Calculated properties

Compound	Space group	Case	Method	Remark	Result
electron-impact fragmentation of CF3SH gas into the positive ion CF3⁺ and the negative ion SH⁻	-	parent molecule: trifluoromethanethiol	B2GP-PLYP-D3(BJ)//ωB97X-D3(BJ)	not checked against measurements	0 K thermochemical threshold energy 10.04 eV
ZrO2	P42/nmc	Hf on Zr's site	hybrid DFT (HSE06)	-	nearest-neighbor Hf-O distance (charge state +2) 2.01 angstrom; Δr(Hf) from the lattice site, q = +2 0.29 angstrom; nearest-neighbor Hf-O distance (charge state 0) 2.07 angstrom; Δr(Hf) from the lattice site, q = 0 0.00 angstrom